Computed values

We ran PBE0-D3(BJ)//ωB97X-D3(BJ) on the gas-phase ion-pair formation e⁻ + InMe3(CO) → InMe3⁻ + CO⁺ + e⁻ (remark: not checked against measurements) and found that its thermodynamic threshold energy at 0 K is 13.92 eV.